When BaMg2Pb2 [P4/nmm, No. 129] (r2SCAN-relaxed structure) is calculated with LAK, the Sharvin conductance per unit area through the (001) plane is 0.0477 ×10¹⁵ S/m², the Sharvin conductance per unit area through the (100) plane is 0.333 ×10¹⁵ S/m², the Sharvin conductance per unit area through the (110) plane is 0.289 ×10¹⁵ S/m², the Sharvin conductance per unit area through the (101) plane is 0.310 ×10¹⁵ S/m² and the Sharvin conductance per unit area through the (111) plane is 0.279 ×10¹⁵ S/m². When Pt2CdZn [P4/mmm] is calculated with RPBE (remark: not checked against measurements), the Sharvin conductance per unit area through the (001) plane is 0.713 ×10¹⁵ S/m², the Sharvin conductance per unit area through the (100) plane is 0.618 ×10¹⁵ S/m², the Sharvin conductance per unit area through the (110) plane is 0.557 ×10¹⁵ S/m², the Sharvin conductance per unit area through the (101) plane is 0.603 ×10¹⁵ S/m², the Sharvin conductance per unit area through the (111) plane is 0.577 ×10¹⁵ S/m² and the orientation-averaged ballistic conductance per unit area is 0.620 ×10¹⁵ S/m². We ran LAK on Mo2Ni6P3 [Pmmn] (r2SCAN structure, axes a < c < b) and found that its Sharvin conductance per unit area through the (111) plane is 0.374 ×10¹⁵ S/m². We ran TASK on B2 ScAg [Pm-3m] (remark: not checked against measurements) and found that its Sharvin conductance per unit area through the (001) plane is 0.685 ×10¹⁵ S/m², its Sharvin conductance per unit area through the (110) plane is 0.781 ×10¹⁵ S/m², its Sharvin conductance per unit area through the (111) plane is 0.829 ×10¹⁵ S/m² and its orientation-averaged ballistic conductance per unit area is 0.774 ×10¹⁵ S/m². When Zr2Ni3Si4 [Cmce] (r2SCAN structure, axes a < c < b) is calculated with r2SCAN + SOC, the Sharvin conductance per unit area through the (001) plane is 0.373 ×10¹⁵ S/m², the Sharvin conductance per unit area through the (100) plane is 0.436 ×10¹⁵ S/m², the Sharvin conductance per unit area through the (010) plane is 0.242 ×10¹⁵ S/m², the Sharvin conductance per unit area through the (110) plane is 0.426 ×10¹⁵ S/m², the Sharvin conductance per unit area through the (101) plane is 0.417 ×10¹⁵ S/m² and the Sharvin conductance per unit area through the (011) plane is 0.356 ×10¹⁵ S/m². We ran DFT-r2SCAN on Pd3Te2 [Cmcm, No. 63] (r²SCAN geometry, a < c < b setting) and found that its Sharvin conductance per unit area through the (111) plane is 0.620 ×10¹⁵ S/m². We ran LAK on YCoSi2 [Cmcm, No. 63] (r2SCAN-optimized geometry with lattice parameters c < a < b) and found that its Sharvin conductance per unit area through the (001) plane is 0.744 ×10¹⁵ S/m², its Sharvin conductance per unit area through the (100) plane is 0.621 ×10¹⁵ S/m², its Sharvin conductance per unit area through the (010) plane is 0.309 ×10¹⁵ S/m², its Sharvin conductance per unit area through the (110) plane is 0.611 ×10¹⁵ S/m², its Sharvin conductance per unit area through the (101) plane is 0.692 ×10¹⁵ S/m² and its Sharvin conductance per unit area through the (011) plane is 0.729 ×10¹⁵ S/m². We ran DFT-PBEsol on α-TiCr2 (r2SCAN-relaxed structure) and found that its Sharvin conductance per unit area through the (001) plane is 0.595 ×10¹⁵ S/m², its Sharvin conductance per unit area through the (110) plane is 0.604 ×10¹⁵ S/m² and its Sharvin conductance per unit area through the (111) plane is 0.599 ×10¹⁵ S/m². When HgTaS2 [R-3m, No. 166] (r2SCAN-relaxed structure) is calculated with LAK (remark: without dispersion, so weakly bound layers or chains may lie too far apart; the lattice has imaginary phonons at 295 K in one or more functionals), the Sharvin conductance per unit area through the (0001) plane is 0.132 ×10¹⁵ S/m², the Sharvin conductance per unit area through the (10-10) plane is 0.460 ×10¹⁵ S/m², the Sharvin conductance per unit area through the (11-20) plane is 0.454 ×10¹⁵ S/m² and the Sharvin conductance per unit area through the (10-11) plane is 0.456 ×10¹⁵ S/m². When Sc2Os5B4 [Pbam] (r2SCAN structure, axes c < a < b) is calculated with r2SCAN + SOC, the Sharvin conductance per unit area through the (111) plane is 0.143 ×10¹⁵ S/m². When Li2RhAl [F-43m, No. 216] (r2SCAN-relaxed structure) is calculated with DFT-r2SCAN, the Sharvin conductance per unit area through the (001) plane is 0.806 ×10¹⁵ S/m², the Sharvin conductance per unit area through the (110) plane is 0.760 ×10¹⁵ S/m² and the Sharvin conductance per unit area through the (111) plane is 0.767 ×10¹⁵ S/m². When ZrGa [I41/amd, No. 141] (r2SCAN-relaxed structure) is calculated with DFT-HSE06, the Sharvin conductance per unit area through the (001) plane is 0.210 ×10¹⁵ S/m², the Sharvin conductance per unit area through the (100) plane is 0.443 ×10¹⁵ S/m², the Sharvin conductance per unit area through the (110) plane is 0.422 ×10¹⁵ S/m², the Sharvin conductance per unit area through the (101) plane is 0.437 ×10¹⁵ S/m² and the Sharvin conductance per unit area through the (111) plane is 0.419 ×10¹⁵ S/m². We ran r2SCAN + SOC on HfGa [Pbcm] (r2SCAN structure, axes c < b < a) and found that its Sharvin conductance per unit area through the (111) plane is 0.291 ×10¹⁵ S/m². When YPtSi [Pnma, No. 62] (r²SCAN geometry, b < a < c setting) is calculated with DFT-r2SCAN, the Sharvin conductance per unit area through the (001) plane is 0.370 ×10¹⁵ S/m², the Sharvin conductance per unit area through the (100) plane is 0.372 ×10¹⁵ S/m², the Sharvin conductance per unit area through the (010) plane is 0.589 ×10¹⁵ S/m², the Sharvin conductance per unit area through the (110) plane is 0.535 ×10¹⁵ S/m², the Sharvin conductance per unit area through the (101) plane is 0.372 ×10¹⁵ S/m² and the Sharvin conductance per unit area through the (011) plane is 0.554 ×10¹⁵ S/m². When CrB-type YSi is calculated with RPBE (remark: not checked against measurements), the Sharvin conductance per unit area through the (001) plane is 0.689 ×10¹⁵ S/m², the Sharvin conductance per unit area through the (100) plane is 0.192 ×10¹⁵ S/m², the Sharvin conductance per unit area through the (010) plane is 0.283 ×10¹⁵ S/m², the Sharvin conductance per unit area through the (110) plane is 0.210 ×10¹⁵ S/m², the Sharvin conductance per unit area through the (101) plane is 0.532 ×10¹⁵ S/m² and the Sharvin conductance per unit area through the (011) plane is 0.653 ×10¹⁵ S/m². We ran DFT-PBEsol on FeB-type HfSi (remark: not checked against measurements) and found that its Sharvin conductance per unit area through the (001) plane is 0.232 ×10¹⁵ S/m², its Sharvin conductance per unit area through the (100) plane is 0.242 ×10¹⁵ S/m², its Sharvin conductance per unit area through the (010) plane is 0.255 ×10¹⁵ S/m², its Sharvin conductance per unit area through the (110) plane is 0.249 ×10¹⁵ S/m², its Sharvin conductance per unit area through the (101) plane is 0.242 ×10¹⁵ S/m² and its Sharvin conductance per unit area through the (011) plane is 0.253 ×10¹⁵ S/m². When K2SrIn7 [Cmcm, No. 63] (r2SCAN-relaxed structure, a < b < c) is calculated with DFT-PBEsol, the Sharvin conductance per unit area through the (001) plane is 0.159 ×10¹⁵ S/m², the Sharvin conductance per unit area through the (100) plane is 0.220 ×10¹⁵ S/m², the Sharvin conductance per unit area through the (010) plane is 0.176 ×10¹⁵ S/m², the Sharvin conductance per unit area through the (110) plane is 0.214 ×10¹⁵ S/m², the Sharvin conductance per unit area through the (101) plane is 0.219 ×10¹⁵ S/m² and the Sharvin conductance per unit area through the (011) plane is 0.181 ×10¹⁵ S/m². When Li2AgAl [F-43m, No. 216] (r2SCAN-relaxed structure) is calculated with LAK, the Sharvin conductance per unit area through the (001) plane is 0.851 ×10¹⁵ S/m², the Sharvin conductance per unit area through the (110) plane is 0.830 ×10¹⁵ S/m² and the Sharvin conductance per unit area through the (111) plane is 0.860 ×10¹⁵ S/m². When LuPtSn [P-62m, No. 189] (r2SCAN-relaxed structure) is calculated with DFT-PBEsol, the Sharvin conductance per unit area through the (0001) plane is 0.408 ×10¹⁵ S/m², the Sharvin conductance per unit area through the (10-10) plane is 0.205 ×10¹⁵ S/m², the Sharvin conductance per unit area through the (11-20) plane is 0.199 ×10¹⁵ S/m² and the Sharvin conductance per unit area through the (10-11) plane is 0.381 ×10¹⁵ S/m². We ran LAK on Ta4AlC3 MAX phase (r2SCAN-relaxed structure) and found that its Sharvin conductance per unit area through the (0001) plane is 0.400 ×10¹⁵ S/m², its Sharvin conductance per unit area through the (10-10) plane is 0.483 ×10¹⁵ S/m², its Sharvin conductance per unit area through the (11-20) plane is 0.490 ×10¹⁵ S/m² and its Sharvin conductance per unit area through the (10-11) plane is 0.482 ×10¹⁵ S/m². We ran DFT-r2SCAN on L21 Ni2ZrAl (remark: not checked against measurements; the lattice has imaginary phonons at 295 K in one or more functionals) and found that its Sharvin conductance per unit area through the (001) plane is 0.701 ×10¹⁵ S/m², its Sharvin conductance per unit area through the (110) plane is 0.783 ×10¹⁵ S/m², its Sharvin conductance per unit area through the (111) plane is 0.848 ×10¹⁵ S/m² and its orientation-averaged ballistic conductance per unit area is 0.789 ×10¹⁵ S/m². When Ta3B4 [Immm, No. 71] (r2SCAN-relaxed structure, a < b < c) is calculated with DFT-HSE06, the Sharvin conductance per unit area through the (111) plane is 0.712 ×10¹⁵ S/m². We ran LAK on LaPd2Si2 [I4/mmm, No. 139] (remark: not checked against measurements) and found that its Sharvin conductance per unit area through the (001) plane is 0.734 ×10¹⁵ S/m², its Sharvin conductance per unit area through the (100) plane is 0.524 ×10¹⁵ S/m², its Sharvin conductance per unit area through the (110) plane is 0.511 ×10¹⁵ S/m², its Sharvin conductance per unit area through the (101) plane is 0.583 ×10¹⁵ S/m², its Sharvin conductance per unit area through the (111) plane is 0.542 ×10¹⁵ S/m² and its orientation-averaged ballistic conductance per unit area is 0.613 ×10¹⁵ S/m². When LuCuAs2 [P4/nmm] (r2SCAN structure) is calculated with DFT-r2SCAN, the Sharvin conductance per unit area through the (001) plane is 0.0849 ×10¹⁵ S/m², the Sharvin conductance per unit area through the (100) plane is 0.510 ×10¹⁵ S/m², the Sharvin conductance per unit area through the (110) plane is 0.438 ×10¹⁵ S/m², the Sharvin conductance per unit area through the (101) plane is 0.476 ×10¹⁵ S/m² and the Sharvin conductance per unit area through the (111) plane is 0.423 ×10¹⁵ S/m².